DFT results

Calculations on BiAg3S3 in P21/c, No. 14 with DFT-r2SCAN yield a formation energy of -0.23 eV/atom.